Computed values

LAK ΔSCF on r²SCAN geometries run on amorphous InGaZnO4 (cooled at 3 K/ps), O atom (neighbours Ga at 1.82 Å (which has 4 O), Ga at 1.89 Å (4 O), In at 2.24 Å (6 O); 1.53 Å from the defect) at an O vacancy (charge +2; the missing O was bonded to 2 Ga and 1 Zn; nearest metals Ga at 1.9 Å, Ga at 2.0 Å, Zn at 2.7 Å, Zn at 2.8 Å and Zn at 3.2 Å) (remark: not checked against measurements; a learned potential made the glass; without the cell's charged background, about 0.2 eV higher per unit of positive charge) finished: core-level O 1s binding-energy shift (relative to its element's mean in the defect-free film) = 0.65 eV